First-principles data

r2SCAN gives Y6AlSb2(10-10) surface (space group P-62m, No. 189) (film 21.2 angstroms in thickness) an avg. NN distance r_NN of 3.098 Å, a slab thickness d between the centres of the outermost atoms of 19.30 Å and a shortest interatomic distance d_min of 3.006 Å.
HSE06 gives the (001) surface of cotunnite-type MnF2 (space group Pnma) (10.3 Å film) (remark: not the ground state) an avg. NN distance r_NN of 2.062 Å, a slab thickness d between the centres of the outermost atoms of 10.48 Å and a shortest interatomic distance d_min of 2.060 Å.
PBEsol gives the (11-20) surface of Co2MoSi3 (space group R3m) (5.7 Å film) an avg. NN distance r_NN of 2.264 Å, a slab thickness d between the centres of the outermost atoms of 3.922 Å and a shortest interatomic distance d_min of 2.232 Å.
PBEsol predicts that a (101) slab of Ta4FeRh (about 8 Å thick, with ruthenium in place of the outermost iron) has an avg. NN distance r_NN of 2.512 Å, a thickness d from the bottommost to the topmost atom of 6.274 Å and a nearest-neighbour separation between a substitutional atom and the host film of 2.464 Å.
HSE06 gives MgCd2HgTe4(11-20) surface (space group R3m, No. 160) (film 11.5 angstroms in thickness) an avg. NN distance r_NN of 2.783 Å, a slab thickness d between the centres of the outermost atoms of 9.720 Å and a shortest interatomic distance d_min of 2.732 Å.
PBEsol predicts that Fe5Ir(100) surface (space group Cmmm, No. 65) (film 6.1 angstroms in thickness) has an avg. NN distance r_NN of 2.435 Å, a slab thickness d between the centres of the outermost atoms of 4.014 Å and a shortest interatomic distance d_min of 2.409 Å.
r2SCAN gives Hf2TaGe2(101) surface (space group P4/mbm, No. 127) (film 9.8 angstroms in thickness) an avg. NN distance r_NN of 2.633 Å, a slab thickness d between the centres of the outermost atoms of 9.166 Å and a shortest interatomic distance d_min of 2.521 Å.
r2SCAN gives Mn6Co5Pt(001) surface (space group Immm, No. 71) (film 18.2 angstroms in thickness) an avg. NN distance r_NN of 2.471 Å, a slab thickness d between the centres of the outermost atoms of 16.50 Å and a shortest interatomic distance d_min of 2.445 Å.
r2SCAN predicts that V5Mo3(110) surface (space group P4/mmm, No. 123) (film 10.7 angstroms in thickness) has an avg. NN distance r_NN of 2.556 Å, a slab thickness d between the centres of the outermost atoms of 8.621 Å and a shortest interatomic distance d_min of 2.491 Å.
r2SCAN predicts that Au6Ag5Cu(001) surface (space group Immm, No. 71) (film 12.1 angstroms in thickness) has an avg. NN distance r_NN of 2.815 Å, a slab thickness d between the centres of the outermost atoms of 10.30 Å and a shortest interatomic distance d_min of 2.763 Å.
r2SCAN gives Pt2CuGa(100) surface (space group I4/mmm, No. 139) (film 4.0 angstroms in thickness) an avg. NN distance r_NN of 2.555 Å, a slab thickness d between the centres of the outermost atoms of 2.254 Å and a shortest interatomic distance d_min of 2.544 Å.
PBEsol predicts that Ra2SrPo3(10-10) surface (space group P-3m1, No. 164) (film 8.7 angstroms in thickness) has an avg. NN distance r_NN of 3.382 Å, a slab thickness d between the centres of the outermost atoms of 8.077 Å and a shortest interatomic distance d_min of 3.263 Å.
HSE06 gives Ge2HfTiO6(11-20) surface (space group R3m, No. 160) (film 5.6 angstroms in thickness) an avg. NN distance r_NN of 1.820 Å, a slab thickness d between the centres of the outermost atoms of 6.891 Å and a shortest interatomic distance d_min of 1.753 Å.
r2SCAN predicts that the (001) surface of TiGe (space group Cmcm) (16.5 Å film) has an avg. NN distance r_NN of 2.561 Å, a slab thickness d between the centres of the outermost atoms of 15.11 Å and a shortest interatomic distance d_min of 2.526 Å.
r2SCAN gives Ta3W2Mo(11-20) surface (space group P3m1, No. 156) (film 6.8 angstroms in thickness) an avg. NN distance r_NN of 2.725 Å, a slab thickness d between the centres of the outermost atoms of 4.678 Å and a shortest interatomic distance d_min of 2.686 Å.
r2SCAN gives Sc4Pd2CuIn(10-10) surface (space group R-3m, No. 166) (film 4.1 angstroms in thickness) an avg. NN distance r_NN of 2.655 Å, a slab thickness d between the centres of the outermost atoms of 3.324 Å and a shortest interatomic distance d_min of 2.495 Å.
PBEsol gives Al6PAs5(010) surface (space group Cm, No. 8) (film 18.0 angstroms in thickness) an avg. NN distance r_NN of 2.417 Å, a slab thickness d between the centres of the outermost atoms of 16.47 Å and a shortest interatomic distance d_min of 2.354 Å.
r2SCAN gives the (110) surface of TaNi2Ga (space group Fm-3m) (10.4 Å film) an avg. NN distance r_NN of 2.495 Å, a slab thickness d between the centres of the outermost atoms of 8.420 Å and a shortest interatomic distance d_min of 2.467 Å.
r2SCAN gives Sr2In3Bi2(100) surface (space group C2/m, No. 12) (film 5.6 angstroms in thickness) an avg. NN distance r_NN of 3.104 Å, a slab thickness d between the centres of the outermost atoms of 4.085 Å and a shortest interatomic distance d_min of 2.870 Å.
r2SCAN gives Nb4B2SnGe(11-20) surface (space group P-6m2, No. 187) (film 8.2 angstroms in thickness) an avg. NN distance r_NN of 2.338 Å, a slab thickness d between the centres of the outermost atoms of 6.734 Å and a shortest interatomic distance d_min of 2.167 Å.
r2SCAN gives PbSe(11-20) surface (space group P63/mmc, No. 194) (film 6.3 angstroms in thickness) an avg. NN distance r_NN of 2.998 Å, a slab thickness d between the centres of the outermost atoms of 3.949 Å and a shortest interatomic distance d_min of 2.984 Å.
r2SCAN predicts that MgLaY(100) surface (space group I4mm, No. 107) (film 5.6 angstroms in thickness) has an avg. NN distance r_NN of 3.320 Å, a slab thickness d between the centres of the outermost atoms of 4.075 Å and a shortest interatomic distance d_min of 3.236 Å.
r2SCAN gives the (110) surface of IrPdCuGa (space group F-43m) (4.2 Å film) an avg. NN distance r_NN of 2.538 Å, a slab thickness d between the centres of the outermost atoms of 2.328 Å and a shortest interatomic distance d_min of 2.510 Å.
r2SCAN gives CaIrP(110) surface (space group I41md, No. 109) (film 11.7 angstroms in thickness) an avg. NN distance r_NN of 2.485 Å, a slab thickness d between the centres of the outermost atoms of 10.31 Å and a shortest interatomic distance d_min of 2.198 Å.
r2SCAN gives PtAg5(110) surface (space group P4/mmm, No. 123) (film 8.0 angstroms in thickness) an avg. NN distance r_NN of 2.809 Å, a slab thickness d between the centres of the outermost atoms of 6.181 Å and a shortest interatomic distance d_min of 2.710 Å.
r2SCAN predicts that WMoAl2N4(11-20) surface (space group P3m1, No. 156) (film 7.5 angstroms in thickness) has an avg. NN distance r_NN of 1.880 Å, a slab thickness d between the centres of the outermost atoms of 6.341 Å and a shortest interatomic distance d_min of 1.775 Å.
r2SCAN gives IrRhPd(10-10) surface (space group P-3m1, No. 164) (film 7.0 angstroms in thickness) an avg. NN distance r_NN of 2.624 Å, a slab thickness d between the centres of the outermost atoms of 6.166 Å and a shortest interatomic distance d_min of 2.587 Å.
r2SCAN predicts that ScZr2Zn3(110) surface (space group P4/mmm, No. 123) (film 9.3 angstroms in thickness) has an avg. NN distance r_NN of 2.820 Å, a slab thickness d between the centres of the outermost atoms of 7.285 Å and a shortest interatomic distance d_min of 2.807 Å.
r2SCAN predicts that PtGaAl4(110) surface (space group I41/amd, No. 141) (film 8.4 angstroms in thickness) has an avg. NN distance r_NN of 2.517 Å, a slab thickness d between the centres of the outermost atoms of 6.664 Å and a shortest interatomic distance d_min of 2.461 Å.
PBEsol predicts that a (001) film of TaPt2 (about 10 Å thick, with Ag for the outermost Pt) has an avg. NN distance r_NN of 2.667 Å, a thickness d from the bottommost to the topmost atom of 7.375 Å and a nearest-neighbour separation between a substitutional atom and the host film of 2.812 Å.
HSE06 predicts that CaSnTeO6(11-20) surface (space group P312, No. 149) (film 7.9 angstroms in thickness) has an avg. NN distance r_NN of 1.935 Å, a slab thickness d between the centres of the outermost atoms of 7.279 Å and a shortest interatomic distance d_min of 1.809 Å.
r2SCAN gives Mg2Pd2In3(100) surface (space group C2/m, No. 12) (film 4.6 angstroms in thickness) an avg. NN distance r_NN of 2.602 Å, a slab thickness d between the centres of the outermost atoms of 2.937 Å and a shortest interatomic distance d_min of 2.532 Å.